amorphous In-Ga-Zn oxide (In:Ga:Zn = 2:1:1), In atom (bonded to 6 O; 3.66 Å from the defect) at an O vacancy (charge 0; the missing O was bonded to 2 In, 1 Ga and 1 Zn; nearest metals Ga at 2.2 Å, Zn at 2.2 Å, In at 2.3 Å, In at 2.6 Å and In at 3.0 Å) by r2SCAN (remark: not checked against measurements; a learned potential made the glass; includes a lasting rearrangement of the glass; with the core hole its sign may differ) => initial-state In 1s binding energy relative to the average for indium in the defect-free film 0.03 eV, initial-state In 1s core-level binding energy shift relative to the same atom in the defect-free structure 0.32 eV
a-InZnO (In:Zn = 5:1), In atom (bonded to 5 O; 2.27 Å from the defect) at an O vacancy holding two H (charge 0; as two H on metals; the missing O was bonded to 3 In; nearest metals In at 1.8 Å, In at 2.3 Å, In at 2.4 Å, In at 3.1 Å and In at 3.3 Å) by r2SCAN (remark: not checked against measurements; a learned potential made the glass; with the core hole its sign may differ) => initial-state In 1s binding energy relative to the average for indium in the defect-free film 0.50 eV, initial-state In 1s core-level binding energy shift relative to the same atom in the defect-free structure 0.30 eV
a-In–Ga–Zn–O with cation ratio In:Ga:Zn = 2:1:2, In atom (with a share of the trapped electrons; neighbours O at 2.18 and 2.19 Å; nearest metal Zn at 3.06 Å; 3.56 Å from the defect) at interstitial H (charge -1; as a hydroxyl; nearest metals Zn at 2.4 Å, In at 2.5 Å, Zn at 2.6 Å, Zn at 3.0 Å and In at 3.0 Å) by r2SCAN (remark: not checked against measurements; a learned potential made the glass; it may ionize in a larger cell; metals trap two of the electrons, and in HSE06 such forms are almost never as stable as charge +1; includes a lasting rearrangement of the glass; without the cell's charged background, about 0.2 eV higher per unit of positive charge; with the core hole its sign may differ) => initial-state In 1s binding energy relative to the average for indium in the defect-free film 0.26 eV, initial-state In 1s core-level binding energy shift relative to the same atom in the defect-free structure -0.33 eV
a-In–Ga–Zn–O with cation ratio In:Ga:Zn = 3:2:1, In atom (bonded to 6 O; 3.35 Å from the defect) at interstitial H (charge +1; as a hydroxyl; nearest metals Zn at 2.4 Å, Ga at 2.5 Å, Zn at 2.5 Å, In at 2.9 Å and In at 3.1 Å) by r2SCAN (remark: not checked against measurements; a learned potential made the glass; without the cell's charged background, about 0.2 eV higher per unit of positive charge; with the core hole its sign may differ) => initial-state In 1s binding energy relative to the average for indium in the defect-free film -0.65 eV, initial-state In 1s core-level binding energy shift relative to the same atom in the defect-free structure 0.03 eV
a-InZnO (In:Zn = 1:2), In atom (bonded to 6 O; 2.69 Å from the defect) at interstitial H (charge +1; as a hydroxyl; nearest metals Zn at 2.4 Å, Zn at 2.5 Å, Zn at 2.6 Å, Zn at 2.7 Å and In at 2.7 Å) by r2SCAN (remark: not checked against measurements; a learned potential made the glass; without the cell's charged background, about 0.2 eV higher per unit of positive charge; with the core hole its sign may differ) => initial-state In 1s binding energy relative to the average for indium in the defect-free film 0.27 eV, initial-state In 1s core-level binding energy shift relative to the same atom in the defect-free structure 0.21 eV
a-In–Ga–Zn–O with cation ratio In:Ga:Zn = 2:1:3, In atom (bonded to 6 O; 3.94 Å from the defect) at an O vacancy holding one H (charge -1; as H on metal; the missing O was bonded to 1 Ga and 3 Zn; nearest metals Ga at 1.8 Å, Zn at 1.9 Å, Zn at 2.5 Å, Zn at 2.9 Å and Zn at 3.3 Å) by r2SCAN (remark: not checked against measurements; a learned potential made the glass; it may ionize in a larger cell; metals trap two of the electrons, and in HSE06 such forms are almost never as stable as charge +1; without the cell's charged background, about 0.2 eV higher per unit of positive charge; with the core hole its sign may differ) => initial-state In 1s binding energy relative to the average for indium in the defect-free film -0.30 eV, initial-state In 1s core-level binding energy shift relative to the same atom in the defect-free structure -0.08 eV
a-InGaO (In:Ga = 1:2), In atom (bonded to 6 O; 3.89 Å from the defect) at an O vacancy (charge 0; the missing O was bonded to 2 In and 1 Ga; nearest metals In at 1.6 Å, Ga at 1.8 Å, In at 2.7 Å, Ga at 3.0 Å and Ga at 3.3 Å) by r2SCAN (remark: not checked against measurements; a learned potential made the glass; with the core hole its sign may differ) => initial-state In 1s binding energy relative to the average for indium in the defect-free film -0.34 eV, initial-state In 1s core-level binding energy shift relative to the same atom in the defect-free structure 0.02 eV
a-InZnO (In:Zn = 1:1), In atom (bonded to 6 O; 4.00 Å from the defect) at an O vacancy holding one H (charge -1; as H on metal; the missing O was bonded to 1 In and 2 Zn; nearest metals Zn at 1.7 Å, Zn at 1.9 Å, In at 2.1 Å, Zn at 3.3 Å and Zn at 3.5 Å) by r2SCAN (remark: not checked against measurements; a learned potential made the glass; it may ionize in a larger cell; metals trap two of the electrons, and in HSE06 such forms are almost never as stable as charge +1; without the cell's charged background, about 0.2 eV higher per unit of positive charge; with the core hole its sign may differ) => initial-state In 1s binding energy relative to the average for indium in the defect-free film -0.37 eV, initial-state In 1s core-level binding energy shift relative to the same atom in the defect-free structure 0.05 eV
In2O3 with an amorphous structure, In atom (bonded to 5 O; 3.35 Å from the defect) at interstitial H (charge -1; as H on metal; nearest metals In at 1.9 Å, In at 2.0 Å, In at 2.8 Å, In at 3.3 Å and In at 3.6 Å) by r2SCAN (remark: not checked against measurements; a learned potential made the glass; usually not the lowest form at this charge; without the cell's charged background, about 0.2 eV higher per unit of positive charge; with the core hole its sign may differ) => initial-state In 1s binding energy relative to the average for indium in the defect-free film -0.23 eV, initial-state In 1s core-level binding energy shift relative to the same atom in the defect-free structure 0.01 eV
a-In–Ga–Zn–O with cation ratio In:Ga:Zn = 1:2:1, In atom (bonded to 4 O; 3.86 Å from the defect) at an O vacancy (charge 0; the missing O was bonded to 1 In and 2 Ga; nearest metals Ga at 1.5 Å, Ga at 1.8 Å, In at 2.9 Å, In at 2.9 Å and Zn at 3.2 Å) by r2SCAN (remark: not checked against measurements; a learned potential made the glass; with the core hole its sign may differ) => initial-state In 1s binding energy relative to the average for indium in the defect-free film -0.19 eV, initial-state In 1s core-level binding energy shift relative to the same atom in the defect-free structure 0.11 eV
a-InGaO (In:Ga = 2:1), In atom (bonded to 5 O; to 6 O without the defect; 3.88 Å from the defect) at an O vacancy holding one H (charge +1; as H on metal; the missing O was bonded to 2 In and 2 Ga; nearest metals Ga at 2.0 Å, In at 2.0 Å, In at 2.2 Å, Ga at 2.5 Å and Ga at 3.7 Å) by r2SCAN (remark: not checked against measurements; a learned potential made the glass; without the cell's charged background, about 0.2 eV higher per unit of positive charge; with the core hole its sign may differ) => initial-state In 1s binding energy relative to the average for indium in the defect-free film 0.43 eV, initial-state In 1s core-level binding energy shift relative to the same atom in the defect-free structure -0.11 eV
amorphous In-Ga-Zn oxide (In:Ga:Zn = 10:1:1), In atom (bonded to 5 O; 2.47 Å from the defect) at interstitial H (charge -1; as a hydroxyl; nearest metals In at 2.3 Å, Zn at 2.4 Å, In at 2.5 Å, In at 2.7 Å and In at 2.9 Å) by r2SCAN (remark: not checked against measurements; a learned potential made the glass; it may ionize in a larger cell; metals trap two of the electrons, and in HSE06 such forms are almost never as stable as charge +1; includes a lasting rearrangement of the glass; without the cell's charged background, about 0.2 eV higher per unit of positive charge; with the core hole its sign may differ) => initial-state In 1s binding energy relative to the average for indium in the defect-free film 0.08 eV, initial-state In 1s core-level binding energy shift relative to the same atom in the defect-free structure 0.16 eV